Computed values

| compound | symmetry | functional | clean-limit London penetration depth [nm] | clean-limit coherence length (r2SCAN, with any SOC correction) [nm] | λ⟨ω²⟩ (r2SCAN, with any SOC correction) [meV²] | Allen-Dynes logarithmic average frequency ωln (r2SCAN, any SOC correction included) [meV] |
|---|---|---|---|---|---|---|
| titanium niobium carbide (Ti3NbC4) | Cmmm, No. 65 | r2SCAN | 45 | 750 | 1157 | 42.6 |
| strontium copper phosphide (Sr2Cu6P5) | I4/mmm, No. 139 | r2SCAN | 76 | 3797 | 128 | 11.4 |
| zirconium niobium carbide (ZrNb5C4) | C2/m, No. 12 | r2SCAN | 79 | 400 | 596 | 22.0 |
| ScPdIn intermetallic | P-62m, No. 189 | r2SCAN | 71 | 803 | 113 | 11.9 |